First-principles data

When a Ge•(O₂Ge) dangling bond near the Ge(001)/GeO₂ boundary in interface model 2 (depth in a-GeO₂ = 1.2 Å, relative to interface 1) is calculated with HSE (remark: one site in one model; a metastable level; this method missed its lab check), the optical (vertical) transition level ε_opt(0→-1) above the valence band edge of Ge is 0.86 eV, the lattice relaxation energy following the vertical 0 → -1 transition is 0.48 eV, the optical (vertical) transition level ε_opt(-1→0) above the valence band edge of Ge is -0.04 eV, the lattice relaxation energy following the vertical -1 → 0 transition is 0.42 eV and the mass-weighted displacement ΔQ between charge states 0 and -1 is 4.7 amu^½ Å.
We ran r²SCAN+rVV10 on the reaction Zr-O + H2O → Zr-OH + H-O of one molecule with one Zr-O bond in glassy ZrSiO₄ (at one 2.02 Å bond selected for low product energy, attacked Zr coordinated by 6 O, leaving O by 3 Zr, Zr–O–Zr angles of 92° and 159° to the breaking bond) (remark: barely checked against measurements; a learned potential made the glass; other bonds change too; probably about 0.2 eV too low, to judge by coupled cluster on molecules; the search is unsure in glasses with a metal; the attacked bond doesn't fully break; a higher saddle may lie on the way) and found that its barrier height ΔE‡ relative to the infinitely separated molecule and glass is 0.69 eV.
When 3R-stacked bilayer WS₂ (AbA BcB) (stacking read from the bottom up, capitals denote anions, perpendicular displacement field D/ε0, positive from bottom to top, ions clamped, steps taken as upper minus lower vacuum with the bare field's potential drop subtracted) is calculated with rev-vdW-DF2 (remark: not checked against measurements), the potential step at an applied field of -2 V/nm is -2137.3 mV, the potential step at an applied field of -1 V/nm is -1099.1 mV, the potential step at an applied field of -0.4 V/nm is -476.3 mV, the potential step at an applied field of 0 V/nm is -61.1 mV, the potential step at an applied field of 0.4 V/nm is 354.2 mV and the potential step at an applied field of 1 V/nm is 976.8 mV.
When AlMe2(OiPr) adsorbed on amorphous Si3N4 with 4.3 NH2 and 4.3 NH per nm² (coverage 0.86 per nm², intact) is calculated with rev-vdW-DF2//r²SCAN+rVV10 (remark: not checked against measurements; one small patch, and a learned potential made the glass; counts from the monomer, though the vapour can be largely dimers; the surface is metastable, as it has a lower form), the adsorption energy, negative when adsorption is favourable is -1.76 eV.
When a silicon-on-lanthanum substitution paired with an oxygen vacancy defect (SiLa–VO) in hexagonal lanthanum sesquioxide in P3̄m1, No. 164 (lowest formation energy configuration for each q) is calculated with r²SCAN (remark: its two charges lie on unlike sites or axes; not checked against measurements), the E(2+/+) - E_VBM is 3.29 eV, the dε(+2/+1)/dP, referenced to the VBM is -3 meV/GPa and the rate of change with pressure of E_C − E_T for the (+2/+1) level is 5 meV/GPa.
When the silyl-transfer reaction TaF₅ + SiH₂Cl₂ → Ta(SiHCl₂)F₄ + HF in the gas phase is calculated with r²SCAN-D4//ωB97X-D3(BJ) (remark: not checked against measurements; the saddle lies below the separated products), the activation enthalpy ΔH‡ at 298 K for the singlet pathway from isolated reactants is 158.6 kJ/mol.
When CH₃N(CH₃)CHCH₂ on a NiSi(010) surface terminated by both Ni and Si atoms (indexed with b < a < c) is calculated with r²SCAN+rVV10//rev-vdW-DF2 (remark: the same calculation in rev-vdW-DF2 missed its lab check on binding energies), the G_ads (harmonic), 10 Pa, 200 °C is -0.95 eV, the G_ads (harmonic), 10 Pa, 300 °C is -0.64 eV and the G_ads (harmonic), 10 Pa, 400 °C is -0.33 eV.
When the reaction Si-CH3 + NH3 → Si-NH2 + CH4 of one molecule with one Si-CH3 bond in Si₃₀C₁₀O₅₅H₃₀ model of organosilicate glass (SiCOH) with a methyl-to-silicon ratio of 1:3 (for one 1.84 Å Si–C bond selected for low transition-state energy, attacked Si coordinated by 3 O and 1 C, leaving C by 3 H and 1 Si, at 107°, 113° and 114° to the breaking bond) is calculated with r²SCAN+rVV10 (remark: barely checked against measurements; the glass is a bond-switching model; probably about 0.2 eV too low, to judge by coupled cluster on molecules), the barrier height ΔE‡ relative to the infinitely separated molecule and glass is 1.83 eV and the activation barrier ΔE‡ referenced to the molecule's most stable precursor state at the bond is 1.90 eV.
We ran PBE0-D3(BJ) on gaseous ZnMe(SH) and found that its dipole moment of the molecule, μ is 1.81 D, its HOMO eigenvalue is -7.16 eV, its calculated E_LUMO − E_HOMO is 6.51 eV, its zero-point correction is 115.9 kJ/mol, its S° at T = 298 K is 326 J/(mol K) and its harmonic frequency of the strongest IR band is 705 1/cm.
When a gallium vacancy defect paired with a nitrogen vacancy defect (VGa–VN) in wurtzite gallium mononitride (charge +1, spin 1/2, about C1 symmetry, nucleus: Ga with 4 N at 1.93 to 1.95 Å, 1.93 Å from the atom with the most spin) is calculated with DD-PBE0 on HSE06 geometries, the nuclear quadrupole coupling constant (NQCC) of gallium-69 is 7.95 MHz and the spin density integrated over the atom's Voronoi cell is -0.001 electrons.
When the gas-phase ligand exchange CoCp(CO)2 + AlH3 → CoH(CO)2 + AlH2Cp is calculated with PW6B95-D3(BJ) on a saddle from the learned potential OrbMol-v2 (remark: not checked against measurements; DFT didn't confirm this saddle), the zero-point-exclusive TS energy relative to the reactants at infinite separation (S = 0 path, elementary step 1 of 2) is 17.8 kJ/mol.
We ran r²SCAN+rVV10 on the reaction TiCl4 → TiCl3* + Cl* (dissociative adsorption) on Mo(110), with half a layer of O in threefold hollows (2×1) (1.12 nm² cell) (remark: the saddle covers only a later part of the step) and found that its TS bond length of the Ti–Cl bond that is cleaved is 3.09 Å and its ν_i(TS), lower bound is 25 1/cm.
We ran ωB97M-V//ωB97X-D3(BJ) on the I⁻ + In channel in DEA to gaseous InI (remark: not checked against measurements) and found that its reaction threshold energy from thermochemistry at 0 K is 0.19 eV.
When the reaction HfCpCl3 → Hf(C5H5)Cl2* + Cl* (HfCpCl3 = trichloro(cyclopentadienyl)hafnium) on m-ZrO₂(1̄11) hydroxylated with 4.5 bridging OH nm⁻² (10 Pa gas pressure, 1.33 nm² cell) is calculated with transition-state theory on optB88-vdW//r²SCAN+rVV10 (remark: r2SCAN+rVV10 missed its lab check on sticking probabilities), the log10 of the backward rate constant (s⁻¹) at 250 °C is 3.8.
We ran PBEsol ΔSCF on HSE06 geometries on a Si atom (bonded to 3 O at 1.63 to 1.65 Å; 1.4 Å from the defect's centre; 3.6 Å into the amorphous SiO2 from the interface at the Ga face (0001) of GaN) at an O vacancy (charge 0; 3.6 Å into the amorphous SiO2 from the interface at the Ga face (0001) of GaN) in a stack of SiO2 on the polar faces of GaN (remark: atoms' shifts narrowly missed their lab check; one small model of the interface; the frozen core made Si's shifts 12% too large in test molecules) and found that its Si 2p chemical shift from the average binding energy in the bulk-like region of the amorphous SiO₂ in the absence of the defect is -0.82 eV, its ΔE_init(Si 2p) relative to the mean binding energy inside defect-free a-SiO₂ is -0.03 eV and its final-state relaxation component of the silicon 2p photoemission shift from the average line inside the amorphous SiO₂ before the defect is introduced is -0.79 eV.
We ran GGA-PBEsol on randomly placed interstitial N atoms in NiSi2 in Fm-3m (12.1 per 100 lattice sites) (remark: not fully relaxed) and found that its typical N–N NN distance is 2.91 Å, its typical separation of N from its nearest Ni neighbour is 1.91 Å, its typical separation of N from its nearest Si neighbour is 1.71 Å, its typical Ni–Ni NN distance is 3.61 Å, its typical separation of Ni from its nearest Si neighbour is 2.27 Å and its typical Si–Si NN distance is 2.53 Å.